crystal & case & method & remark & initial-state gallium 1s core-electron binding energy minus its mean value in the film without defects [eV] & defect-induced initial-state shift in the Ga 1s binding energy of the same atom [eV] \\
\hline
amorphous InGaZnO4 of low density (5.53 g/cm³) & Ga atom (bonded to 5 O; 3.57 Å from the defect) at interstitial H (charge +1; as a hydroxyl; nearest metals In at 2.5 Å, Zn at 2.6 Å, In at 2.6 Å, Zn at 2.7 Å and Ga at 2.9 Å) & r2SCAN & not checked against measurements; a learned potential made the glass; includes a lasting rearrangement of the glass; without the cell's charged background, about 0.2 eV higher per unit of positive charge; with the core hole its sign may differ & 0.41 & 0.17 \\